{"formula": "InGaZnO4 in the amorphous phase", "case": "O atom (bonded to 2 In, 1 Ga and 1 Zn at 1.89 to 2.27 Å), no defects, quench #7", "xc": "HSE06 on r2SCAN geometries", "remark": "such values missed their lab check; a learned potential made the glass", "C_Q (e²qQ/h) of ¹⁷O [MHz]": -1.71}